Calculated properties

Calculations on Ir deposition on the (211) face of Ir via thermal ALD half-cycles of Ir(acac)3 and N2H4 (doses: 10 Pa for 2 s then 100 Pa for 10 s, with 5 s purges, acac: acetylacetonate) with a mean-field microkinetic model on r2SCAN+rVV10//rev-vdW-DF2 (worse than guessing on published processes) (remark: this model missed its lab check; every site acts as a step edge in the model; the model has no sink for the precursor's carbon, so any that stays limits growth; no sign that the precursor is stable) yield a maximum ALD window temperature in a 50–400 °C scan of 400 °C.
With rev-vdW-DF2 with HSE06 band edges, we obtain for a substitutional Re impurity at the Mg site (Re_Mg) in MgZnO2 (Pmc21, orthorhombic) (ordered alloy, chemical potentials referenced to the elemental phases) (remark: an unsure finite-size correction; not checked against measurements) a midgap formation energy of 5.23 eV and a stable charge state q at midgap EF of 3 e.